Computed values

Crystal, Space group, System, Theory, Result
In4 Mg6 Sr1, "P-6m2, No. 187", -, r2SCAN meta-GGA, In 5s electron count per atom (filled states) 1.6; DOS-weighted average of E − EF over occupied In 5s states -5.73 eV; In 5p electron count per atom (filled states) 3.4; DOS-weighted average of E − EF over occupied In 5p states -2.19 eV
F6 O2 P1 Sb1, "P-1, No. 2", 121Sb nuclear gamma resonance (NGR) spectrum, r2SCAN+rVV10, Sb Mössbauer isomer shift with respect to InSb 9.82 mm/s; e²qQ for Sb 3.06 mm/s; electric field gradient Vzz at Sb -6.99 ×10²¹ V/m²; Sb-site field-gradient asymmetry parameter 0.71
Al3 La4 Ni1 O12, "I4/mmm, No. 139", -, HSE06 hybrid DFT, max abs(m) in Ni atomic spheres 0.86 μB
In3 Pd12 Ta1, "P4/mmm, No. 123", -, r2SCAN meta-GGA, volume per atom 15.8 Å3/atom
Cl6 Ir1 Li2 Na1, "R3, No. 146", -, r2SCAN meta-GGA, volume per atom 20.5 Å3/atom
Mn1 Nb1 Ru2, "Fm-3m, No. 225", -, r2SCAN meta-GGA, d ln M/d ln V 0.55; modulus of hydrostatic compression 225 GPa
La1 O1 Sb1 Se2, "P4/nmm, No. 129", -, r2SCAN+rVV10, "ε″ (interband, 0.5 eV) 24; ε″ (interband, 0.75 eV) 25; ε″ (interband, 1 eV) 39; ε″ (interband, 1.25 eV) 40; ε″ (interband, 1.5 eV) 12; ε″ (interband, 2 eV) 10"
H2 I1 Na1 Se1, "Pmma, No. 51", -, r2SCAN+rVV10 shifted to the HSE06 gap, photon energy hν at the 1 per micron onset of direct absorption 4.63 eV; calculated absorption onset energy minus bandgap 0.09 eV; photon energy hν at the 10 per micron onset of direct absorption 4.94 eV; coefficient of direct absorption for 589 nm light 0.00 per μm; ideal solar cell efficiency for a 0.5 μm thick absorber with direct absorption only 0.0 %